DFT results

adsorbate-free Cu(100) surface, ordered monolayer of the alcohol C8H18O (R-OH → RO* + ½ H2, R = octyl), Γ = 3.94 molecules nm⁻², 1/cell by rev-vdW-DF2 (remark: this kind of calculation missed its lab check; such tilts were far too large) => θ_tilt of the chains (vs surface normal) 42 °
bare NiAl(110) surface, ordered monolayer of the carboxylic acid C13H23F3O2 (R-COOH → RCOO* + ½ H2, R = 12,12,12-trifluorododecyl), Γ = 2.89 molecules nm⁻², 1/cell by rev-vdW-DF2 (remark: this kind of calculation missed its lab check; such tilts were far too large) => θ_tilt of the chains (vs surface normal) 58 °
adsorbate-free Au(111) surface, ordered monolayer of the phosphonic acid C7H9O3P (R-PO(OH)2 → RPO3H* + ½ H2, R = benzyl), Γ = 3.43 molecules nm⁻², 1/cell by rev-vdW-DF2 (remark: this kind of calculation missed its lab check; such tilts were far too large; without the herringbone reconstruction) => θ_tilt of the chains (vs surface normal) 66 °
bare GaN(10-10) surface, ordered monolayer of the thiol C11H25NS (R-SH → RS* + H*, R = 11-aminoundecyl, H* on a surface anion), Γ = 3.04 molecules nm⁻², 1/cell by rev-vdW-DF2 (remark: this kind of calculation missed its lab check; such tilts were far too large) => θ_tilt of the chains (vs surface normal) 58 °
bare AlN(10-10) surface, ordered monolayer of the alcohol C8H18O (R-OH → RO* + H*, R = octyl, H* on a surface anion), Γ = 3.24 molecules nm⁻², 1/cell by rev-vdW-DF2 (remark: this kind of calculation missed its lab check; such tilts were far too large) => θ_tilt of the chains (vs surface normal) 55 °
adsorbate-free Ta(110) surface, ordered monolayer of the sulfonic acid C18H38O3S (R-SO3H → RSO3* + ½ H2, R = octadecyl), Γ = 4.35 molecules nm⁻², 1/cell by rev-vdW-DF2 (remark: this kind of calculation missed its lab check; such tilts were far too large) => θ_tilt of the chains (vs surface normal) 37 °
H-terminated diamond(111), with one H on each top C atom, ordered monolayer of the alkene C10H20 (C-H* + R-CH=CH2 → C-CH2CH2R*, R = octyl), Γ = 4.56 molecules nm⁻², 1/cell by rev-vdW-DF2 (remark: this kind of calculation missed its lab check; such tilts were far too large) => θ_tilt of the chains (vs surface normal) 39 °
bare rutile SnO2(110), ordered monolayer of the sulfonic acid C4H10O3S (R-SO3H → RSO3* + H*, R = butyl, H* on a surface anion), 2.33 molecules per nm², 1 per cell by rev-vdW-DF2 (remark: this kind of calculation missed its lab check; sensitive to the slab's thickness; such tilts were far too large) => θ_tilt of the chains (vs surface normal) 89 °